PET-OMAD-S (machine-learned potential) run on O10Ta3V (Amm2, no. 38) (remark: without LO-TO splitting) finished: top zone-centre optical mode = 1009 cm^-1